Computed values

Q: What does r²SCAN+rVV10 give for the cubic ZnS(111)A/trigonal SnS2(0001) interface?
A: The minimum interfacial distance is 2.64 angstrom and the interface dipole potential step ΔV is -0.198 eV.

Task: estimate the r²SCAN+rVV10 with HSE06 band edges result for a film of tetragonal Si3Ge(112) [diamond structure (110)] on cubic CdF2(110).
Answer: ΔEv (Si3Ge relative to CdF2) 5.10 eV and ΔEc (Si3Ge relative to CdF2) 0.702 eV

Q: What does HSE06 with spin–orbit coupling give for Al0.625Ga0.375N/Al0.75Ga0.25N on AlN(10−10)?
A: The ΔEc (Al0.75Ga0.25N relative to Al0.625Ga0.375N) is 0.153 eV, the computed Eg(Al0.625Ga0.375N) is 4.71 eV and the computed Eg(Al0.75Ga0.25N) is 4.99 eV.

Q: What does r²SCAN+rVV10 with HSE06 band edges give for tetragonal KN3(100) covered by orthorhombic SrSn(111), lattice match 2 (remark: this method failed a lab check: a barrier's change between two metals on one substrate)?
A: The electron barrier height is 1.91 eV and the hole barrier height is 3.61 eV.

Q: What does r²SCAN+rVV10 with HSE06 band edges give for hexagonal ZnO(0001)A covered by hexagonal Co(0001) (remark: this method failed a lab check: a barrier's change between two metals on one substrate)?
A: The electron barrier height is 0.592 eV and the hole barrier height is 1.93 eV.

Task: estimate the r²SCAN+rVV10 with HSE06 band edges result for a film of cubic GaP(110) on cubic BP(110).
Answer: ΔEv (GaP relative to BP) -0.416 eV and ΔEc (GaP relative to BP) -0.154 eV

Task: estimate the r²SCAN+rVV10 result for the H-phase Ti2AlN(0001)/monoclinic SrGa4O7(110) interface.
Answer: minimum interfacial distance 2.09 angstrom and interface dipole potential step ΔV 1.85 eV

Q: What does r²SCAN with hybrid band edges give for a GaN channel with an amorphous Hf0.7Sc0.3O1.85 dielectric (remark: a learned potential made the glass; this method failed a lab check: barrier for electrons)?
A: The conduction-band offset ΔEc (Hf0.7Sc0.3O1.85 relative to GaN) is 1.94 eV.